DFT (r2SCAN) predicts that TaNbVN3 in No. 6 has a volume of 10 Å³/atom.